Simulation summary

| compound | symmetry | system | theory | remark | result |
|---|---|---|---|---|---|
| Ag$_{2}$In$_{2}$TeSe$_{3}$ | C2 | conduction electrons | HSE06 with spin–orbit coupling | - | Seebeck coefficient α for a doping density of 1e+18/cm³ at 900 K -346 μV K⁻¹; Seebeck coefficient α for a doping density of 1e+19/cm³ at 900 K -170 μV K⁻¹ |
| Ag$_{3}$Sc(PO$_{4}$)$_{2}$ | C2/m | conduction electrons | HSE06 with spin–orbit coupling | - | Seebeck coefficient α for a doping density of 1e+18/cm³ at 900 K -578 μV K⁻¹; Seebeck coefficient α for a doping density of 1e+19/cm³ at 900 K -381 μV K⁻¹; Seebeck coefficient α for a doping density of 1e+20/cm³ at 900 K -193 μV K⁻¹; Seebeck coefficient α for a doping density of 1e+21/cm³ at 900 K -59 μV K⁻¹ |
| SnGeTe2 | Pm | electrons | HSE06 with spin–orbit coupling | - | Seebeck coefficient α for a doping density of 1e+19/cm³ at 900 K -150 μV K⁻¹; Seebeck coefficient α for a doping density of 1e+20/cm³ at 900 K -208 μV K⁻¹; Seebeck coefficient α for a doping density of 1e+21/cm³ at 900 K -134 μV K⁻¹ |
| BiCuSCl$_{2}$ | Cmcm | holes | r2SCAN with spin–orbit coupling | The undoped crystal's own electrons and holes change the coefficient by 10 μV/K or more up to 10¹⁹ per cm³ at 600 K and up to 10²⁰ at 900 K, and the second set's often at heavier doping and lower temperature too. Those values, of which some even have their sign reversed, hang on the gap, and on giving electrons and holes the same relaxation time. r2SCAN usually makes a gap too narrow. HSE06 gives these bands a gap of 1.26 eV | Seebeck coefficient α for a doping density of 1e+18/cm³ at 900 K -128 μV K⁻¹; Seebeck coefficient α for a doping density of 1e+19/cm³ at 900 K -83 μV K⁻¹; Seebeck coefficient α for a doping density of 1e+20/cm³ at 900 K 246 μV K⁻¹; Seebeck coefficient α for a doping density of 1e+21/cm³ at 900 K 194 μV K⁻¹ |
| farringtonite Mg$_{3}$(PO$_{4}$)$_{2}$ | - | holes | r2SCAN with spin–orbit coupling | The holes are so heavy that they may hop rather than move in bands, which the calculation assumes | Seebeck coefficient α for a doping density of 1e+18/cm³ at 900 K 863 μV K⁻¹; Seebeck coefficient α for a doping density of 1e+19/cm³ at 900 K 665 μV K⁻¹; Seebeck coefficient α for a doping density of 1e+20/cm³ at 900 K 466 μV K⁻¹; Seebeck coefficient α for a doping density of 1e+21/cm³ at 900 K 267 μV K⁻¹ |
| rocksalt SnTe | Fm$\bar{3}$m | holes | r2SCAN with spin–orbit coupling | The undoped crystal's own electrons and holes change the coefficient by 10 μV/K or more up to 10¹⁸ per cm³ at 300 K, up to 10¹⁹ at 600 K and up to 10²⁰ at 900 K, and the second set's often at heavier doping and lower temperature too. Those values hang on the gap, and on giving electrons and holes the same relaxation time. r2SCAN usually makes a gap too narrow. HSE06 gives these bands a gap of 0.06 eV | Seebeck coefficient α for a doping density of 1e+18/cm³ at 900 K 63 μV K⁻¹; Seebeck coefficient α for a doping density of 1e+19/cm³ at 900 K 103 μV K⁻¹; Seebeck coefficient α for a doping density of 1e+20/cm³ at 900 K 197 μV K⁻¹; Seebeck coefficient α for a doping density of 1e+21/cm³ at 900 K 91 μV K⁻¹ |
| rock-salt PbTe | Fm-3m | electrons | r2SCAN with spin–orbit coupling | The undoped crystal's own electrons and holes change the coefficient by 10 μV/K or more up to 10¹⁸ per cm³ at 300 K, up to 10¹⁹ at 600 K and up to 10¹⁹ at 900 K, and the second set's often at heavier doping and lower temperature too. Those values hang on the gap, and on giving electrons and holes the same relaxation time. r2SCAN usually makes a gap too narrow. HSE06 gives these bands a gap of 0.20 eV | Seebeck coefficient α for a doping density of 1e+18/cm³ at 900 K -9 μV K⁻¹; Seebeck coefficient α for a doping density of 1e+19/cm³ at 900 K -70 μV K⁻¹; Seebeck coefficient α for a doping density of 1e+20/cm³ at 900 K -128 μV K⁻¹ |
| HfTiS$_{6}$ (hafnium titanium sulfide) | Pm | conduction electrons | r2SCAN with spin–orbit coupling | The undoped crystal's own electrons and holes change the coefficient by 10 μV/K or more up to 10¹⁹ per cm³ at 900 K, and the second set's often at heavier doping and lower temperature too. Those values hang on the gap, and on giving electrons and holes the same relaxation time. r2SCAN usually makes a gap too narrow. HSE06 gives these bands a gap of 1.46 eV | Seebeck coefficient α for a doping density of 1e+18/cm³ at 900 K -145 μV K⁻¹; Seebeck coefficient α for a doping density of 1e+19/cm³ at 900 K -454 μV K⁻¹; Seebeck coefficient α for a doping density of 1e+20/cm³ at 900 K -288 μV K⁻¹; Seebeck coefficient α for a doping density of 1e+21/cm³ at 900 K -106 μV K⁻¹ |
| beta-SnS | Cmcm | conduction electrons | HSE06 with spin–orbit coupling | - | Seebeck coefficient α for a doping density of 1e+18/cm³ at 900 K -166 μV K⁻¹; Seebeck coefficient α for a doping density of 1e+19/cm³ at 900 K -310 μV K⁻¹; Seebeck coefficient α for a doping density of 1e+20/cm³ at 900 K -156 μV K⁻¹ |
| SrMg$_{2}$O$_{3}$ (strontium magnesium oxide) | Immm | holes | r2SCAN with spin–orbit coupling | - | Seebeck coefficient α for a doping density of 1e+18/cm³ at 900 K 748 μV K⁻¹; Seebeck coefficient α for a doping density of 1e+19/cm³ at 900 K 551 μV K⁻¹; Seebeck coefficient α for a doping density of 1e+20/cm³ at 900 K 358 μV K⁻¹; Seebeck coefficient α for a doping density of 1e+21/cm³ at 900 K 205 μV K⁻¹ |
| AgBi2RhO6 | R3 | holes | r2SCAN with spin–orbit coupling | The undoped crystal's own electrons and holes change the coefficient by 10 μV/K or more up to 10¹⁹ per cm³ at 300 K, up to 10²⁰ at 600 K and up to 10²¹ at 900 K, and the second set's often at heavier doping and lower temperature too. Those values, of which some even have their sign reversed, hang on the gap, and on giving electrons and holes the same relaxation time. r2SCAN usually makes a gap too narrow. HSE06 gives these bands a gap of 0.86 eV | Seebeck coefficient α for a doping density of 1e+18/cm³ at 900 K -100 μV K⁻¹; Seebeck coefficient α for a doping density of 1e+19/cm³ at 900 K -95 μV K⁻¹; Seebeck coefficient α for a doping density of 1e+20/cm³ at 900 K -41 μV K⁻¹; Seebeck coefficient α for a doping density of 1e+21/cm³ at 900 K 156 μV K⁻¹ |
| Sn2GeF8 | C2/m | electrons | r2SCAN with spin–orbit coupling | - | Seebeck coefficient α for a doping density of 1e+18/cm³ at 900 K -761 μV K⁻¹; Seebeck coefficient α for a doping density of 1e+19/cm³ at 900 K -563 μV K⁻¹; Seebeck coefficient α for a doping density of 1e+20/cm³ at 900 K -365 μV K⁻¹; Seebeck coefficient α for a doping density of 1e+21/cm³ at 900 K -170 μV K⁻¹ |
| half-Heusler TiPtGe | F-43m | holes | r2SCAN with spin–orbit coupling | The undoped crystal's own electrons and holes change the coefficient by 10 μV/K or more up to 10¹⁹ per cm³ at 900 K, and the second set's often at heavier doping and lower temperature too. Those values hang on the gap, and on giving electrons and holes the same relaxation time | Seebeck coefficient α for a doping density of 1e+18/cm³ at 900 K 264 μV K⁻¹; Seebeck coefficient α for a doping density of 1e+19/cm³ at 900 K 530 μV K⁻¹; Seebeck coefficient α for a doping density of 1e+20/cm³ at 900 K 350 μV K⁻¹; Seebeck coefficient α for a doping density of 1e+21/cm³ at 900 K 172 μV K⁻¹ |
| AgGaTeS | Cc | electrons | r2SCAN with spin–orbit coupling | - | Seebeck coefficient α for a doping density of 1e+18/cm³ at 900 K -390 μV K⁻¹; Seebeck coefficient α for a doping density of 1e+19/cm³ at 900 K -204 μV K⁻¹; Seebeck coefficient α for a doping density of 1e+20/cm³ at 900 K -80 μV K⁻¹ |
| Ba$_{3}$Sr$_{2}$Si$_{2}$N$_{6}$ | C2/c | holes | HSE06 with spin–orbit coupling | - | Seebeck coefficient α for a doping density of 1e+18/cm³ at 900 K 746 μV K⁻¹; Seebeck coefficient α for a doping density of 1e+19/cm³ at 900 K 547 μV K⁻¹; Seebeck coefficient α for a doping density of 1e+20/cm³ at 900 K 350 μV K⁻¹; Seebeck coefficient α for a doping density of 1e+21/cm³ at 900 K 158 μV K⁻¹ |
| hexagonal La$_{2}$O$_{3}$ | - | conduction electrons | r2SCAN with spin–orbit coupling | - | Seebeck coefficient α for a doping density of 1e+18/cm³ at 900 K -809 μV K⁻¹; Seebeck coefficient α for a doping density of 1e+19/cm³ at 900 K -611 μV K⁻¹; Seebeck coefficient α for a doping density of 1e+20/cm³ at 900 K -413 μV K⁻¹; Seebeck coefficient α for a doping density of 1e+21/cm³ at 900 K -217 μV K⁻¹ |